Calculated properties

compound & space group & functional & remark & D(E) averaged from about 0.2 eV below to about 0.2 eV above E$_F$ [states/eV per atom] & spin polarization ratio near the Fermi energy [%] & max. atomic spin moment m$_s$ [μ_B] \\
\hline
RbCuFeTe$_2$ & I-4m2 & MS-PBEl & not the ground state & 0.222 & -22.97 & 3.240 \\